First-principles data

Formula	System	Functional	Remark	Result
the gas-phase reaction ZrCl3(hfac) → ZrCl3 + hfac	hfac: hexafluoroacetylacetonato	a collision-limit estimate on CCSD(T)//PBE0-D3(BJ)	not checked against measurements	log10 of the upper limit to the high-pressure-limit rate constant (s⁻¹) at 200 °C -33.8; log10 of the upper limit to the high-pressure-limit rate constant (s⁻¹) at 300 °C -24.3; log10 of the upper limit to the high-pressure-limit rate constant (s⁻¹) at 400 °C -17.6
gas-phase reaction GeMe2(OMe)2 → GeMe(OMe)2 + Me	-	a collision-limit estimate on CCSD(T)//PBE0-D3(BJ)	not checked against measurements	log10 of the upper limit to the high-pressure-limit rate constant (s⁻¹) at 200 °C -19.1; log10 of the upper limit to the high-pressure-limit rate constant (s⁻¹) at 300 °C -12.4; log10 of the upper limit to the high-pressure-limit rate constant (s⁻¹) at 400 °C -7.8
gas-phase reaction SiH3(NCO) → SiH3 + NCO	-	a collision-limit estimate on ωB97M-V//PBE0-D3(BJ)	not checked against measurements	log10 of the upper limit to the high-pressure-limit rate constant (s⁻¹) at 200 °C -35.9; log10 of the upper limit to the high-pressure-limit rate constant (s⁻¹) at 300 °C -26.5; log10 of the upper limit to the high-pressure-limit rate constant (s⁻¹) at 400 °C -19.9
the gas-phase reaction Pt(CO)2 → Pt(CO) + CO	-	a collision-limit estimate on r2SCAN-D4//PBE0-D3(BJ)	not checked against measurements	log10 of the upper limit to the high-pressure-limit rate constant (s⁻¹) at 200 °C -7.6; log10 of the upper limit to the high-pressure-limit rate constant (s⁻¹) at 300 °C -3.3; log10 of the upper limit to the high-pressure-limit rate constant (s⁻¹) at 400 °C -0.3
gas-phase reaction Al(acac)3 → Al(acac)2 + acac	acac: acetylacetonato	a collision-limit estimate on r2SCAN-D4//PBE0-D3(BJ)	not checked against measurements; the program warned about an electronic state	log10 of the upper limit to the high-pressure-limit rate constant (s⁻¹) at 200 °C -22.7; log10 of the upper limit to the high-pressure-limit rate constant (s⁻¹) at 300 °C -15.0; log10 of the upper limit to the high-pressure-limit rate constant (s⁻¹) at 400 °C -9.6
gas-phase reaction SiCl3(NEtMe) → SiCl3 + NEtMe	-	a collision-limit estimate on CCSD(T)//PBE0-D3(BJ)	not checked against measurements	log10 of the upper limit to the high-pressure-limit rate constant (s⁻¹) at 200 °C -25.6; log10 of the upper limit to the high-pressure-limit rate constant (s⁻¹) at 300 °C -17.7; log10 of the upper limit to the high-pressure-limit rate constant (s⁻¹) at 400 °C -12.1
gas-phase reaction Re(SiH3)(CO)5 → Re(CO)5 + SiH3	-	a collision-limit estimate on PBE0-D3(BJ)	not checked against measurements	log10 of the upper limit to the high-pressure-limit rate constant (s⁻¹) at 200 °C -11.7; log10 of the upper limit to the high-pressure-limit rate constant (s⁻¹) at 300 °C -6.4; log10 of the upper limit to the high-pressure-limit rate constant (s⁻¹) at 400 °C -2.7
gas-phase reaction TiCl3(NHEt) → TiCl3 + NHEt	-	a collision-limit estimate on CCSD(T)//PBE0-D3(BJ)	not checked against measurements	log10 of the upper limit to the high-pressure-limit rate constant (s⁻¹) at 200 °C -17.9; log10 of the upper limit to the high-pressure-limit rate constant (s⁻¹) at 300 °C -11.5; log10 of the upper limit to the high-pressure-limit rate constant (s⁻¹) at 400 °C -7.0
gas-phase reaction Co(CO)3 → Co(CO)2 + CO	-	a collision-limit estimate on CCSD(T)//PBE0-D3(BJ)	not checked against measurements	log10 of the upper limit to the high-pressure-limit rate constant (s⁻¹) at 200 °C 3.9; log10 of the upper limit to the high-pressure-limit rate constant (s⁻¹) at 300 °C 6.2; log10 of the upper limit to the high-pressure-limit rate constant (s⁻¹) at 400 °C 7.9
the gas-phase reaction Cu(nacnac)(NH3) → Cu(nacnac) + NH3	nacnac: N,N'-dimethyl-2,4-pentanediiminato	a collision-limit estimate on r2SCAN-D4//PBE0-D3(BJ)	not checked against measurements	log10 of the upper limit to the high-pressure-limit rate constant (s⁻¹) at 200 °C 8.0; log10 of the upper limit to the high-pressure-limit rate constant (s⁻¹) at 300 °C 9.5; log10 of the upper limit to the high-pressure-limit rate constant (s⁻¹) at 400 °C 10.5
the gas-phase reaction HfI(OMe)3 → HfI(OMe)2 + OMe	-	a collision-limit estimate on ωB97M(2)//PBE0-D3(BJ)	not checked against measurements	log10 of the upper limit to the high-pressure-limit rate constant (s⁻¹) at 200 °C -35.6; log10 of the upper limit to the high-pressure-limit rate constant (s⁻¹) at 300 °C -25.9; log10 of the upper limit to the high-pressure-limit rate constant (s⁻¹) at 400 °C -19.1
gas-phase reaction AgMe → Ag + Me	-	a collision-limit estimate on CCSD(T)//PBE0-D3(BJ)	not checked against measurements	log10 of the upper limit to the high-pressure-limit rate constant (s⁻¹) at 200 °C -4.5; log10 of the upper limit to the high-pressure-limit rate constant (s⁻¹) at 300 °C -0.9; log10 of the upper limit to the high-pressure-limit rate constant (s⁻¹) at 400 °C 1.6
the gas-phase reaction ZrBr(NMe2)3 → Zr(NMe2)3 + Br	-	a collision-limit estimate on PBE0-D3(BJ)	not checked against measurements	log10 of the upper limit to the high-pressure-limit rate constant (s⁻¹) at 200 °C -33.5; log10 of the upper limit to the high-pressure-limit rate constant (s⁻¹) at 300 °C -24.7; log10 of the upper limit to the high-pressure-limit rate constant (s⁻¹) at 400 °C -18.5
gas-phase reaction W(CO)5(thf) → W(CO)5 + THF	thf: tetrahydrofuran	a collision-limit estimate on CCSD(T)//PBE0-D3(BJ)	not checked against measurements	log10 of the upper limit to the high-pressure-limit rate constant (s⁻¹) at 200 °C 4.7; log10 of the upper limit to the high-pressure-limit rate constant (s⁻¹) at 300 °C 7.2; log10 of the upper limit to the high-pressure-limit rate constant (s⁻¹) at 400 °C 8.9
gas-phase reaction AlH2(NMe2) → AlH(NMe2) + H	-	a collision-limit estimate on PBE0-D3(BJ)	not checked against measurements	log10 of the upper limit to the high-pressure-limit rate constant (s⁻¹) at 200 °C -20.4; log10 of the upper limit to the high-pressure-limit rate constant (s⁻¹) at 300 °C -13.8; log10 of the upper limit to the high-pressure-limit rate constant (s⁻¹) at 400 °C -9.3
the gas-phase reaction SnMe3(NC4H8) → SnMe3 + NC4H8	NC4H8: pyrrolidino	a collision-limit estimate on r2SCAN-D4//PBE0-D3(BJ)	not checked against measurements	log10 of the upper limit to the high-pressure-limit rate constant (s⁻¹) at 200 °C -6.1; log10 of the upper limit to the high-pressure-limit rate constant (s⁻¹) at 300 °C -1.6; log10 of the upper limit to the high-pressure-limit rate constant (s⁻¹) at 400 °C 1.5
gas-phase reaction ReI6 → ReI5 + I	-	a collision-limit estimate on PBE0-D3(BJ)	not checked against measurements; the functionals disagree widely; a species has a lower, rearranged form; at the collision or kT/h limit	log10 of the upper limit to the high-pressure-limit rate constant (s⁻¹) at 300 °C 13.1; log10 of the upper limit to the high-pressure-limit rate constant (s⁻¹) at 400 °C 13.1
gas-phase reaction BHMe2 → BHMe + Me	-	a collision-limit estimate on ωB97M-V//PBE0-D3(BJ)	not checked against measurements	log10 of the upper limit to the high-pressure-limit rate constant (s⁻¹) at 200 °C -30.8; log10 of the upper limit to the high-pressure-limit rate constant (s⁻¹) at 300 °C -22.2; log10 of the upper limit to the high-pressure-limit rate constant (s⁻¹) at 400 °C -16.2
gas-phase reaction GaMe2(OMe) → GaMe(OMe) + Me	-	a collision-limit estimate on CCSD(T)//PBE0-D3(BJ)	not checked against measurements	log10 of the upper limit to the high-pressure-limit rate constant (s⁻¹) at 200 °C -16.7; log10 of the upper limit to the high-pressure-limit rate constant (s⁻¹) at 300 °C -10.6; log10 of the upper limit to the high-pressure-limit rate constant (s⁻¹) at 400 °C -6.3
gas-phase reaction TaCl3(OiPr)2 → TaCl3(OiPr) + OiPr	-	a collision-limit estimate on ωB97M(2)//PBE0-D3(BJ)	not checked against measurements	log10 of the upper limit to the high-pressure-limit rate constant (s⁻¹) at 200 °C -26.4; log10 of the upper limit to the high-pressure-limit rate constant (s⁻¹) at 300 °C -18.2; log10 of the upper limit to the high-pressure-limit rate constant (s⁻¹) at 400 °C -12.4
gas-phase reaction [AlH2(OiPr)]2 → 2 AlH2(OiPr)	-	a collision-limit estimate on CCSD(T)//PBE0-D3(BJ)	not checked against measurements	log10 of the upper limit to the high-pressure-limit rate constant (s⁻¹) at 200 °C -7.4; log10 of the upper limit to the high-pressure-limit rate constant (s⁻¹) at 300 °C -2.5; log10 of the upper limit to the high-pressure-limit rate constant (s⁻¹) at 400 °C 0.9
gas-phase reaction [GaMe2(NEtMe)]2 → 2 GaMe2(NEtMe)	-	a collision-limit estimate on ωB97M(2)//PBE0-D3(BJ)	not checked against measurements	log10 of the upper limit to the high-pressure-limit rate constant (s⁻¹) at 200 °C 0.6; log10 of the upper limit to the high-pressure-limit rate constant (s⁻¹) at 300 °C 4.1; log10 of the upper limit to the high-pressure-limit rate constant (s⁻¹) at 400 °C 6.5
gas-phase reaction SnMe3(iBu) → SnMe3 + iBu	-	a collision-limit estimate on ωB97M-V//PBE0-D3(BJ)	not checked against measurements	log10 of the upper limit to the high-pressure-limit rate constant (s⁻¹) at 200 °C -11.3; log10 of the upper limit to the high-pressure-limit rate constant (s⁻¹) at 300 °C -5.9; log10 of the upper limit to the high-pressure-limit rate constant (s⁻¹) at 400 °C -2.0
the gas-phase reaction Ti(NMe2)3(dmp) → Ti(NMe2)3 + dmp	dmp: 3-dimethylaminopropyl	a collision-limit estimate on CCSD(T)//PBE0-D3(BJ)	not checked against measurements	log10 of the upper limit to the high-pressure-limit rate constant (s⁻¹) at 200 °C -10.6; log10 of the upper limit to the high-pressure-limit rate constant (s⁻¹) at 300 °C -4.9; log10 of the upper limit to the high-pressure-limit rate constant (s⁻¹) at 400 °C -1.0
gas-phase reaction Al(allyl)3 → Al(allyl)2 + allyl	-	a collision-limit estimate on r2SCAN-D4//PBE0-D3(BJ)	not checked against measurements	log10 of the upper limit to the high-pressure-limit rate constant (s⁻¹) at 200 °C -5.9; log10 of the upper limit to the high-pressure-limit rate constant (s⁻¹) at 300 °C -1.5; log10 of the upper limit to the high-pressure-limit rate constant (s⁻¹) at 400 °C 1.6
gas-phase reaction [InMe]2 → 2 InMe	-	a collision-limit estimate on ωB97M-V//PBE0-D3(BJ)	not checked against measurements; at the collision or kT/h limit	log10 of the upper limit to the high-pressure-limit rate constant (s⁻¹) at 200 °C 13.0; log10 of the upper limit to the high-pressure-limit rate constant (s⁻¹) at 300 °C 13.1; log10 of the upper limit to the high-pressure-limit rate constant (s⁻¹) at 400 °C 13.1
gas-phase reaction SiF3(hfac) → SiF3 + hfac	hfac: hexafluoroacetylacetonato	a collision-limit estimate on ωB97M(2)//PBE0-D3(BJ)	not checked against measurements	log10 of the upper limit to the high-pressure-limit rate constant (s⁻¹) at 200 °C -28.8; log10 of the upper limit to the high-pressure-limit rate constant (s⁻¹) at 300 °C -20.1; log10 of the upper limit to the high-pressure-limit rate constant (s⁻¹) at 400 °C -14.0
gas-phase reaction AlCl2(SH) → AlCl2 + SH	-	a collision-limit estimate on PBE0-D3(BJ)	not checked against measurements	log10 of the upper limit to the high-pressure-limit rate constant (s⁻¹) at 200 °C -24.3; log10 of the upper limit to the high-pressure-limit rate constant (s⁻¹) at 300 °C -17.0; log10 of the upper limit to the high-pressure-limit rate constant (s⁻¹) at 400 °C -11.9
gas-phase reaction ScCl3(CO) → ScCl3 + CO	-	a collision-limit estimate on r2SCAN-D4//PBE0-D3(BJ)	not checked against measurements	log10 of the upper limit to the high-pressure-limit rate constant (s⁻¹) at 200 °C 9.4; log10 of the upper limit to the high-pressure-limit rate constant (s⁻¹) at 300 °C 10.7; log10 of the upper limit to the high-pressure-limit rate constant (s⁻¹) at 400 °C 11.6
gas-phase reaction Si(SiMe3)(NMe2)3 → Si(NMe2)3 + SiMe3	-	a collision-limit estimate on ωB97M-V//PBE0-D3(BJ)	not checked against measurements	log10 of the upper limit to the high-pressure-limit rate constant (s⁻¹) at 200 °C -17.1; log10 of the upper limit to the high-pressure-limit rate constant (s⁻¹) at 300 °C -10.6; log10 of the upper limit to the high-pressure-limit rate constant (s⁻¹) at 400 °C -6.1
gas-phase reaction CdMe → Cd + Me	-	a collision-limit estimate on PBE0-D3(BJ)	not checked against measurements	log10 of the upper limit to the high-pressure-limit rate constant (s⁻¹) at 200 °C 9.5; log10 of the upper limit to the high-pressure-limit rate constant (s⁻¹) at 300 °C 10.5; log10 of the upper limit to the high-pressure-limit rate constant (s⁻¹) at 400 °C 11.2
gas-phase reaction LaCl2(OiPr) → LaCl2 + OiPr	-	a collision-limit estimate on ωB97M(2)//PBE0-D3(BJ)	not checked against measurements	log10 of the upper limit to the high-pressure-limit rate constant (s⁻¹) at 200 °C -36.6; log10 of the upper limit to the high-pressure-limit rate constant (s⁻¹) at 300 °C -26.9; log10 of the upper limit to the high-pressure-limit rate constant (s⁻¹) at 400 °C -20.1